[PBE+D3(BJ)] monoclinic Br4LaNd [C2/m, No. 12], ultrathin sheet, number of layers: 1: maximum local spin moment = 3.460 μB
[DFT (PBEsol)] tetragonal BiClO4Sc2 [P4/mmm, No. 123], neutral missing Cl atom, 32 atoms per supercell: maximum local spin moment = 0.170 μB
[r²SCAN+D4] monoclinic ordered In0.6Ga0.4As0.6Sb0.4 [Cm, No. 8], neutral missing In atom (next to 1 As and 3 Sb), 30 atoms per supercell: maximum local spin moment = 0.122 μB
[WC] ZnCoBr4, sheet: maximum local spin moment = 2.468 μB
[LDA+U] cubic perovskite F3MnRb: maximum local spin moment = 4.659 μB
[r2SCAN meta-GGA] orthorhombic CdCsGdTe3 [Cmcm, No. 63], neutral Te self-interstitial, 36 atoms per supercell: maximum local spin moment = 7.021 μB
[HSEsol] orthorhombic CrH2O2 [Cmc21, No. 36], ultrathin sheet, 2 ML (remark: not the ground state): maximum local spin moment = 3.055 μB
[PBE+U] cubic Co5O8Zn [F-43m, No. 216]: maximum local spin moment = 2.913 μB
[TPSS] orthorhombic ordered Mg0.5Zn0.5F2 [Cmmm, No. 65], neutral missing F atom (next to 2 Mg and 1 Zn), 24-atom supercell at -2% (001) epitaxial strain, {001} in tetragonal indexing: maximum local spin moment = 0.269 μB
[DFT (PBE)] HfNiSi, (110)-oriented slab, ≈10-Å-thick layer with the outermost Hf substituted by V, indices in the ordered crystal's lattice basis: maximum local spin moment = 1.569 μB
[r2SCAN meta-GGA] tetragonal Co2CuFeMn2Ni2 [P4mm, No. 99]: maximum local spin moment = 3.463 μB
[DFT (PBE)] Co4NiPt3B4 [Amm2]: maximum local spin moment = 1.443 μB
[r²SCAN0] rhombohedral ordered NiHf0.5Ti0.5O3 [R3, No. 146]: maximum local spin moment = 1.770 μB
[DFT (PBE)] monoclinic KMnS2 [C2/c, No. 15], (001) face, t_film = 4.9 Å: maximum local spin moment = 3.345 μB
[DFT (PBEsol)] Br3Cr, ultrathin sheet: maximum local spin moment = 2.894 μB
[DFT (PBE)] PVO4 [I-4], (100) surface, 7.9 Å film: maximum local spin moment = 1.396 μB
[DFT (PBE)] magnesiochromite (Cr2MgO4) (remark: not the ground state): maximum local spin moment = 2.453 μB; vs observed: ordered moment 2.63 μB (for Cr, 4.2 K)
[HSE06 hybrid DFT] monoclinic O8TiV3 [P2/m, No. 10]: maximum local spin moment = 0.853 μB
[PBEsol+U] NY, (001)-oriented slab, t ≈ 7 Å, outermost Y atoms replaced with Gd: maximum local spin moment = 7.024 μB
[DFT (PBEsol)] TiNbCo4 [F-43m] (remark: doubtful): maximum local spin moment = 0.334 μB
[DFT (PBE)] tetragonal O3PbTi, In substituting for Pb, 25% In doping (remark: doubtful): maximum local spin moment = 0.167 μB
[r2SCAN meta-GGA] monoclinic ordered W0.75Mo0.25O3 [Cm, No. 8], N substituting for O (site 6 of 7), 4.17% N doping (remark: doubtful): maximum local spin moment = 0.560 μB
[DFT (PBEsol)] trigonal Na2NiO2 [P-3m1, No. 164] (remark: doubtful: the moment doesn't fit the electron count, so bands are partly filled on this k-mesh): maximum local spin moment = 1.005 μB
[DFT (PBE)] orthorhombic HfO4V [F222, No. 22]: maximum local spin moment = 0.993 μB
[DFT (PBEsol)] orthorhombic FeNbO4 [Cmmm, No. 65]: maximum local spin moment = 4.080 μB
[WC] SSe5Sn3, Bi substituting for Se (site 3 of 5) in a sheet, 1 out of 15: maximum local spin moment = 0.111 μB
[DFT-LDA] orthorhombic CrI2, ultrathin sheet, 4 ML (remark: doubtful): maximum local spin moment = 3.922 μB
[vdW-DF-C09] rhombohedral Ag2Cl6Re [R-3, No. 148], ultrathin sheet, 2 ML: maximum local spin moment = 2.103 μB
[DFT-LDA] monoclinic NiO3P [C2/m, No. 12], ultrathin sheet, number of layers: 1 (remark: not the ground state): maximum local spin moment = 1.507 μB
[PBE+U] TiVO4 [P-421m], (100) surface, 6.9 Å film: maximum local spin moment = 1.647 μB
[DFT (PBE)] LiF2H [R-3m], O substituting for F, 1 in 16 (remark: doubtful): maximum local spin moment = 0.345 μB
[r2SCAN meta-GGA] orthorhombic NbO4V [Imm2, No. 44], (100) face, t_film = 7.9 Å: maximum local spin moment = 1.353 μB